clean (111)B surface of GaAs with 2×2 reconstruction, neutral S atom on As's site, lateral cell area of 1.66 nm² by r2SCAN+rVV10 (remark: this method missed its lab check; includes a rearrangement of the surface) => segregation energy from the fifth atomic layer to an adatom's place (negative if favourable) -0.01 eV, segregation energy from the fifth atomic layer to the top atomic layer (a site that bears an adatom) (negative if favourable) -0.59 eV